(0001) hafnium digermanide surface in P6$_{2}$22, d$_{slab}$ = 7.0 Å
functional: PET-OMAD-S (machine-learned potential)
surface energy σ: 1.64 J/m²

(110) IrRhZnAl surface in F$\bar{4}$3m, d$_{slab}$ = 10.5 Å
functional: DFT-HSE06
remark: doubtful: it includes the strain energy of another functional's geometry
surface energy σ: 2.24 J/m²

(001) CsHg$_{2}$GaTe$_{4}$ surface in I222, d$_{slab}$ = 9.4 Å
functional: rMS-RPBEl
remark: doubtful: it includes the strain energy of another functional's geometry
surface energy σ: 0.01 J/m²

(11$\bar{2}$0) Co$_{2}$PdNi$_{4}$ surface in R3m, d$_{slab}$ = 5.0 Å
functional: EAM (force field)
surface energy σ: 1.96 J/m²

(11$\bar{2}$0) ZnHfN$_{2}$ surface in P3m1, d$_{slab}$ = 4.8 Å
functional: HSE12
remark: doubtful: it includes the strain energy of another functional's geometry
surface energy σ: 1.83 J/m²

(10$\bar{1}$0) Rh$_{5}$Co surface in P$\bar{3}$m1, d$_{slab}$ = 9.2 Å
functional: DFT-r2SCAN
surface energy σ: 2.47 J/m²

(11$\bar{2}$0) V$_{2}$AlN surface in P6$_{3}$/mmc, d$_{slab}$ = 7.1 Å
functional: DFT-r2SCAN
surface energy σ: 2.47 J/m²

(110) GdCu surface in Pm$\bar{3}$m, d$_{slab}$ = 14.6 Å
functional: DFT-PBEsol
surface energy σ: 1.07 J/m²

(110) ruthenium oxide surface in C2/m, d$_{slab}$ = 9.0 Å
functional: TM
remark: doubtful: it includes the strain energy of another functional's geometry
surface energy σ: 1.86 J/m²

(110) Cu$_{3}$SbTe$_{4}$ surface in Pmn2$_{1}$, d$_{slab}$ = 11.1 Å
functional: BEEF-vdW
remark: doubtful: it includes the strain energy of another functional's geometry
surface energy σ: 0.27 J/m²

(10$\bar{1}$0) ordered Ba$_{0.5}$Sr$_{0.5}$ surface in P$\bar{3}$m1, d$_{slab}$ = 11.0 Å
functional: DFT-HSE06
remark: doubtful: it includes the strain energy of another functional's geometry
surface energy σ: 0.32 J/m²

(010) ordered In$_{1.5}$Al$_{0.5}$NAs surface in Cm, d$_{slab}$ = 3.6 Å
functional: DFT-r2SCAN
surface energy σ: 0.39 J/m²

(100) MgPt$_{2}$Ni surface in I4/mmm, d$_{slab}$ = 5.9 Å
functional: DFT-r2SCAN
surface energy σ: 1.88 J/m²

(010) Zr$_{5}$In surface in Cmmm, d$_{slab}$ = 6.8 Å
functional: DFT-HSE06
remark: doubtful: it includes the strain energy of another functional's geometry
surface energy σ: 1.88 J/m²

KBiSSe in R3m, (11-20) surface, 8.3 Å film
functional: DFT-HSE06
surface energy σ: 0.24 J/m²

(110) TiRuFeGe surface in F$\bar{4}$3m, d$_{slab}$ = 6.2 Å
functional: DFT-r2SCAN
remark: doubtful
surface energy σ: 2.18 J/m²

(101) BaSc$_{2}$As$_{2}$ surface in I4/mmm, d$_{slab}$ = 8.3 Å
functional: SCAN+rVV10
remark: doubtful: it includes the strain energy of another functional's geometry
surface energy σ: 0.98 J/m²

(11$\bar{2}$0) Be$_{2}$Hf surface in P6/mmm, d$_{slab}$ = 7.5 Å
functional: optB86b-vdW
remark: doubtful: it includes the strain energy of another functional's geometry
surface energy σ: 2.81 J/m²

(010) LaCoAl surface in P2$_{1}$/c, d$_{slab}$ = 8.8 Å
functional: DFT-HSE06
remark: doubtful: it includes the strain energy of another functional's geometry
surface energy σ: 1.06 J/m²

MgHg2Te3 in Imm2, (100) surface, 9.2 Å film
functional: DFT (LDA)
remark: doubtful: it includes the strain energy of another functional's geometry
surface energy σ: 0.30 J/m²

LaPtPdIn in P-6m2, (11-20) surface, 9.2 Å film
functional: DFT-PBEsol
surface energy σ: 1.17 J/m²

CaAg2In in Fm-3m, (110) surface, 9.8 Å film
functional: PET-OMAD-S (machine-learned potential)
surface energy σ: 0.67 J/m²

(100) Fe$_{7}$Ni$_{3}$ surface in C2/m, d$_{slab}$ = 6.3 Å
functional: EAM (force field)
surface energy σ: 1.80 J/m²

(0001) La$_{2}$Pd$_{6}$B surface in P$\bar{3}$m1, d$_{slab}$ = 10.6 Å
functional: GAM
remark: doubtful: it includes the strain energy of another functional's geometry
surface energy σ: 0.72 J/m²

(010) LaCuO$_{3}$ surface in Ama2, d$_{slab}$ = 19.0 Å
functional: vdW-DF3-opt1
remark: doubtful: it includes the strain energy of another functional's geometry
surface energy σ: 1.16 J/m²

(100) SrAu$_{5}$Ga surface in I$\bar{4}$m2, d$_{slab}$ = 3.6 Å
functional: DFT-r2SCAN
surface energy σ: 0.90 J/m²

(100) Ga$_{5}$Al$_{7}$ surface in C2/m, d$_{slab}$ = 13.1 Å
functional: MACE-MPA-0 (machine-learned potential)
surface energy σ: 0.63 J/m²

(11$\bar{2}$0) TiTa$_{2}$WN$_{4}$ surface in P3m1, d$_{slab}$ = 7.2 Å
functional: r²SCAN+D3(BJ)+SOC
remark: doubtful: it includes the strain energy of another functional's geometry
surface energy σ: 3.51 J/m²

(110) WCu$_{4}$Al$_{3}$ surface in P4/mmm, d$_{slab}$ = 7.8 Å
functional: HSEsol
remark: doubtful: it includes the strain energy of another functional's geometry
surface energy σ: 1.44 J/m²

(110) Ba$_{2}$CaFeO$_{6}$ surface in Fm$\bar{3}$m, d$_{slab}$ = 5.8 Å
functional: DFT-r2SCAN
remark: doubtful: it includes the strain energy of another functional's geometry
surface energy σ: 1.25 J/m²

(001) TiPd$_{4}$ surface in I4/m, d$_{slab}$ = 7.7 Å
functional: BLYP
remark: doubtful: it includes the strain energy of another functional's geometry
surface energy σ: 1.03 J/m²

(101) Ti$_{2}$VIr$_{3}$ surface in P4/mmm, d$_{slab}$ = 11.0 Å
functional: DFT-PBEsol
surface energy σ: 2.64 J/m²